PET-OMat-S (machine-learned potential) run on CdMg7S6Te2 in P3m1 finished: V/N = 26.0 Å3/atom